Calculated properties

## LaScSn (I4/mmm)
r²SCAN results
bare intraband plasma frequency ħω_p: 1.83 eV
minimum unscreened plasma energy over polarizations: 1.36 eV
energy of the lowest plasmon mode: 12.77 eV
αs (opaque sample): 53 %
light transmittance τv of a 10 nm layer: 31 %
spectral extent of optical hyperbolicity: 0.00 eV

## rock-salt PrBi
HSE results
remark: 4f levels left out
theoretical band gap: 0.00 eV

## Sc2CoAgC (P4/mmm)
r²SCAN results
g(EF): 0.35 per eV per atom

## TlAg2RuCl6 (R-3)
r2SCAN+rVV10 results
volume per atom: 25.8 Å^3/atom

## BaAu2As4 (Fddd)
r2SCAN+rVV10 results
distance between nearest arsenic atoms: 2.44 Å
dNN(Au–As): 2.46 Å
dNN(Ba–Au): 3.42 Å

## Sc3MoB7 (Cmcm)
r²SCAN results
ρλ along the worst axis: 67.3 ×10⁻¹⁶ Ω m²

## Cd4O3F (Pmn21)
r²SCAN results
volume per atom: 17.1 Å^3/atom

## Ba3CaTi2O8 (P-3m1)
r2SCAN + spin-orbit coupling results
valence-band spin splitting: 0.00 meV
coefficient α of the SOC-induced valence-band spin splitting: 0.00 eV Å
spin-splitting energy ΔE (CB): 0.00 meV
CB spin-splitting coefficient α: 0.00 eV Å

## Ca2MgNi4As3 (P-4m2)
r²SCAN results
3d-projected electron count per Ni site in the occupied bands: 9.0
Ni 3d-band center vs. EF (occupied states): -1.87 eV
4s-projected electron count per As site in the occupied bands: 1.7
As 4s-band center vs. EF (occupied states): -11.89 eV
4p-projected electron count per As site in the occupied bands: 4.3
As 4p-band center vs. EF (occupied states): -4.10 eV

## Ba2AgGe (P21/m)
r²SCAN results
average imaginary part of the interband relative permittivity (800–2500 nm): 16

## CsCm(SeO4)2 (P-3)
r²SCAN results
size of the spin moment μS per curium atom with spin-orbit interaction included: 6.23 μB

## Sr2CeSnO6 (P21/c)
r²SCAN results
EFG Vzz (Sr): -4.92 ×10²¹ V/m²
ηQ(Sr): 0.22
Sr quadrupolar coupling magnitude: 36.3 MHz
highest NQR transition frequency for Sr: 6.03 MHz
EFG Vzz (Ce): 3.02 ×10²¹ V/m²
ηQ(Ce): 0.28

## Tl4Ce3YS8 (R-3m)
r2SCAN+rVV10 results
average atomic basin volume of thallium from Bader analysis: 30.6 Å^3
average atomic basin volume of cerium from Bader analysis: 20.3 Å^3
average atomic basin volume of yttrium from Bader analysis: 14.9 Å^3
average atomic basin volume of sulfur from Bader analysis: 30.3 Å^3

## ScNi3Cu2 (P6/mmm)
r²SCAN results
bare intraband plasma frequency ħω_p: 4.30 eV
minimum unscreened plasma energy over polarizations: 3.90 eV
energy of the lowest plasmon mode: 7.68 eV
localised surface plasmon Q factor (−ε1/ε2) for 633 nm light: 0.57
αs (opaque sample): 34 %
light transmittance τv of a 10 nm layer: 29 %

## CaScZn2 (P4/mmm)
r²SCAN results
Ca 3d PDOS at EF (states/eV/Ca atom): 0.50
Sc 3d PDOS at EF (states/eV/Sc atom): 1.02
Zn 3d PDOS at EF (states/eV/Zn atom): 0.010

## ZnGa3Sb4 (I-42m)
r2SCAN+rVV10 results
Zn 3d PDOS at EF (states/eV/Zn atom): 0.023
Ga 4s PDOS at EF (states/eV/Ga atom): 0.008
Ga 4p PDOS at EF (states/eV/Ga atom): 0.13
Sb 5s PDOS at EF (states/eV/Sb atom): 0.009
Sb 5p PDOS at EF (states/eV/Sb atom): 0.44

## Sc6SnP2S3 (C2/m)
r²SCAN results
DOS at EF with SOC: 0.34 per eV per atom

## ZrMnZn11 (C2/m)
r²SCAN results
elastic stiffness C46: -3.0 GPa

## GaAlN2 (P3m1)
r²SCAN results
m*_DOS (electrons): 0.25 m_e
effective DOS Nc (T = 300 K): 3.1e+18 per cm³
gap to the next-higher conduction band: 2.77 eV
hole effective mass: 1.6 m_e
density of states effective mass of holes: 2.7 m_e
Nv at room temperature: 1.1e+20 per cm³

## Pt2Te4Cl (R-3m)
r2SCAN+rVV10 results
plasma energy ħω_p: 3.18 eV
rms electron group velocity at EF: 6.29 ×10⁵ m/s
resistivity–mean free path product (ρλ): 31.8 ×10⁻¹⁶ Ω m²
ħω_p,min: 2.35 eV
maximum Drude plasma frequency: 3.52 eV
best-axis ρλ: 26.2 ×10⁻¹⁶ Ω m²

## La2Mg3Pt2Al (Cm)
r²SCAN results
average Bader charge of La: 1.27 e
average Bader charge of Mg: 1.15 e
average Bader charge of Pt: -3.29 e
average Bader charge of Al: 0.58 e

## Ca4Mn3AlO10 (Pm)
r2SCAN+U results
net magnetic moment μ: 0.22 μB/atom

## CaIrGaSn (Amm2)
r²SCAN results
remark: metallic, and in good metals electrons carry most of the heat
bulk/shear modulus ratio: 1.93
vl: 3.89 km/s
shear wave velocity: 2.16 km/s
average speed of sound: 2.40 km/s
Debye temperature θD: 260 K
theoretical minimum κL: 0.60 W/m·K

## MgCoSiO4 (Pnma)
r2SCAN+U results
pressure derivative of the band gap: -11.2 meV/GPa
theoretical change in band gap per unit volumetric strain: 1.55 eV
theoretical V(∂Eg^dir/∂V): 1.55 eV
logarithmic derivative of the magnetic moment with respect to volume: 0.05
incompressibility K: 139 GPa